Simulation summary

## Al1 Mn5 Si2 [I4/mmm]
GGA-PBEsol results
average DOS within approximately ±0.2 eV of the Fermi level: 1.113 states/eV per atom
degree of spin polarisation around E_F: -7.90 %
Voigt–Reuss–Hill shear modulus: 102.7 GPa
E_Hill: 263.5 GPa
c11: 366.2 GPa
c12: 38.67 GPa

## Mg3PtPd8 [R-3m]
HSE results
enthalpy of formation: -0.39 eV per atom

## Cu4 Pt3 Ta3 [P3m1]
r²SCAN results
ρ_calc: 15.32 g cm⁻³
avg. NN distance r_NN: 2.703 Å
a: 2.792 Å
cell length c: 22.20 Å
mean bond length between the Pt site and its 12 nearest neighbours: 2.777 Å

## Co1 Nb2 O6 [P42/mnm]
r²SCAN results
enthalpy of formation: -2.53 eV per atom

## As2 Ba3 Sb1 [P-62m]
rMS-RPBEl results
mean atomic volume: 39.7 A^3/atom

## La1 O4 Ta1 [Cmc21]
HSE results
calculated band gap: 4.88 eV

## Pt3Hg5 [Cmmm]
HSE results
calculated band gap: 0.00 eV

## B4 C4 La1 [P-6m2], ε_biax = +1.2% in the (0001) plane
AM05 results
average DOS within approximately ±0.2 eV of the Fermi level: 0.424 states/eV per atom

## Ag1 Au2 Sn4 [R-3m], at 1.5 GPa
rMS-RPBEl results
average DOS within approximately ±0.2 eV of the Fermi level: 0.389 states/eV per atom

## Se2 Sn1 Te2 Zr1 [P-3m1]
HSE results
remark: doubtful: it includes the strain energy of another functional's geometry
enthalpy of formation: -0.76 eV per atom

## Ag5 Pt2 [I4/mmm], fixed Ag5Cu2 cell
r²SCAN results
bulk modulus B_0: 190 GPa

## Ge1 In1 P1 [R3m]
PET-OMAD-S (machine-learned potential) results
lowest q = 0 optical phonon frequency ν_opt (minus sign if imaginary): 42.15 cm-1